We ran transition-state theory on r²SCAN+rVV10 on the reaction [C2H2N3]* + Ru(tmm)(CO)3 → [C2H2N3]Ru(tmm)(CO)2* + CO (Ru(tmm)(CO)3 = tricarbonyl(trimethylenemethane)ruthenium) at a full inhibitor layer of 1,2,4-triazole (bound by triazole + NH2* → C2H2N3* + NH3; 3.4 per nm²), less one molecule per cell, on a-Si3N4 with an areal density of 4.3 per nm² for NH2 and 4.3 per nm² for NH (1.16 nm² supercell, gas pressure 10 Pa) (remark: not checked against measurements; from a constrained structure, not a true saddle; its edge-sharing tetrahedra may be unusually reactive; one patch of a glass that a learned potential made; the slab has a lower form; with estimated vibrations) and found that its Arrhenius activation energy referenced to the adsorbed state at 250 °C is 1.05 eV, its log₁₀ of the Arrhenius prefactor for the surface reaction starting from the adsorbed state, in s⁻¹, at 250 °C is 13.5, its log10 of the rate constant from the adsorbed state in s⁻¹ at 250 °C is 3.3, its log10 of the rate constant of the reverse reaction in s⁻¹ at 250 °C is 12.0 and its log10 of the reaction probability at 250 °C is -7.5.